{"compound": "MgCdZnO3", "space_group": "Cm", "system": "V_Cd[0] (site 1 of 2), 36-atom cell", "method": "DFT-r2SCAN", "average outward relaxation of the first-neighbor shell around the defect [Å]": 0.109, "largest atomic shift in the host crystal [Å]": 0.126}
{"compound": "(111) vacancy-ordered double perovskite cesium hexabromostannate surface", "system": "6.2 Å film", "method": "DFT-PBEsol", "ionisation energy [eV]": 6.31}
{"compound": "ordered Ta0.5Nb0.5S2", "system": "freestanding sheet", "method": "DFT-r2SCAN", "E_vac − E_F [eV]": 6.15}
{"compound": "indium(I) iodide (InI)", "system": "(010)-oriented film, about 12 Å thick, with K for the outermost In", "method": "HSE06@PBE", "computed lowest direct band-gap energy E_dir [eV]": 1.822}
{"compound": "WSnS4", "space_group": "Imma", "method": "r2SCAN+D3(BJ)", "atomic volume [A^3/atom]": 22.2}
{"compound": "Sr4Hf4Pb4BiAs", "space_group": "P1", "method": "AM05", "DOS within ~0.4 eV of E_F [states/eV per atom]": 0.642, "mixing energy relative to Sr2Hf2Pb2Bi and Sr2Hf2Pb2As in the Cc structure [meV per atom]": -8.448}
{"compound": "zinc-blende germanium carbide", "space_group": "F-43m", "system": "C_i[0], 54-atom cell, C-rich", "method": "PET-OMat-S (machine-learned potential)", "formation energy [eV]": 5.22}
{"compound": "TaMoN2", "space_group": "P-6", "method": "PET-OMat-S (machine-learned potential)", "enthalpy of formation [eV/atom]": -0.81}